DFT results

Task: estimate the PBEsol0 result for BiInCdTe in R3m (on the lattice of CdInSbTe).
Answer: calculated band gap 0.6 eV

Q: What does mTASK give for Pd6NbTa in P21/m (at 8 GPa)?
A: The calculated band gap is 0.0 eV.

Task: estimate the r2SCAN result for CdGa3 in Cmmm (-1% uniaxial strain along [010]).
Answer: calculated band gap 0.0 eV

Task: estimate the TASK result for GeCl4 in C2/c.
Answer: calculated band gap 5.6 eV

Q: What does WC give for PbSnAu6Rb2 in R3m?
A: The calculated band gap is 0.0 eV.

Q: What does r2SCAN give for K2TlInSb2 in Cm?
A: The calculated band gap is 0.2 eV.

Task: estimate the optPBE-vdW result for Mg6Rh8ZnCd in Cmmm (on the lattice of Mg6Pt8ZnCd).
Answer: calculated band gap 0.0 eV

Q: What does r2SCAN give for NbNi3Si2 in C2/m?
A: The calculated band gap is 0.0 eV.

Q: What does optPBE-vdW give for InFe2Y2 in Cmmm (+1.6% biaxial strain in the (010) plane, other dimensions held)?
A: The calculated band gap is 0.0 eV.

Q: What does HSEsol give for SiC in P-4m2?
A: The calculated band gap is 0.0 eV.
When SiC (6H, P63mc) is measured, the band gap is 3.03 eV (0 K, indirect).

Task: estimate the r2SCAN+rVV10 result for MgIn2 in I4/mmm.
Answer: calculated band gap 0.0 eV

Q: What does evGW0@r2SCAN give for B2Sc3N4P in I-4m2?
A: The calculated band gap is 1.3 eV.

Q: What does HSE06 give for CoAuO2 in P63/mmc?
A: The calculated band gap is 1.4 eV.

Task: estimate the HSE06 result for UBa2P2O10 in C2/m.
Answer: calculated band gap 4.4 eV

Task: estimate the HSE06 result for ZrHf7C2N2 in Pmm2.
Answer: calculated band gap 0.0 eV

Task: estimate the HSE06 result for omega-phase Ti (+1.2% shear strain between [11-20] and [1-100]).
Answer: calculated band gap 0.0 eV
Measurements on unstrained Ti (P63/mmc) find a band gap of 0 eV (a metal, no gap).

Task: estimate the PBE0 result for Zn4PbS5 in I-4m2.
Answer: calculated band gap 2.5 eV

Q: What does sX-LDA give for MoWS6 in P3m1 (remark: doubtful: the gap is so narrow that the bands may be crossed or inverted)?
A: The calculated band gap is 0.1 eV.

Task: estimate the HSE06 result for Ir3Ru4 in Imm2.
Answer: calculated band gap 0.0 eV

Q: What does HSE06 give for Al5Ni4Rh in P3m1 (at 2 GPa)?
A: The calculated band gap is 0.0 eV.

Task: estimate the HISS result for Bi3In3Te5Se in Cm.
Answer: calculated band gap 0.7 eV

Task: estimate the r2SCAN+D3(BJ) result for C20H12Cl2N4O4 in Cc.
Answer: calculated band gap 1.6 eV

Q: What does PBEsol give for Ni3AgIn5 in I-4m2?
A: The calculated band gap is 0.0 eV.

Q: What does DD-RSH-CAM give for TiGeO4 in I-4 (+0.75% biaxial strain in the (001) plane)?
A: The calculated band gap is 9.4 eV.

Task: estimate the HSE06 result for Ga3In5As8 in C2/m (on the lattice of In5Ga3Sb8).
Answer: calculated band gap 0.0 eV

Task: estimate the HSE06 result for Au3NbTe4 in P-43m.
Answer: calculated band gap 1.6 eV

Task: estimate the GAM result for LiCuAg3Zn4 in Imm2 (+1.5% biaxial strain in the (010) plane).
Answer: calculated band gap 0.0 eV

Task: estimate the EV93 result for GaInZnSe3Te in P1 (P1 order with 50% unlike pairs).
Answer: calculated band gap 1.3 eV

Task: estimate the WC result for Zn4HgMg3Se8 in P3m1.
Answer: calculated band gap 0.7 eV

Task: estimate the rSCAN result for AgCuPd6Fe2 in Cm.
Answer: calculated band gap 0.0 eV

Task: estimate the SG4 result for Al6Ni2CoRu in P3m1.
Answer: calculated band gap 0.0 eV

Task: estimate the HSEsol result for TiMo2Al2 in P4/mbm (-3.6% biaxial strain in the (110) plane).
Answer: calculated band gap 0.0 eV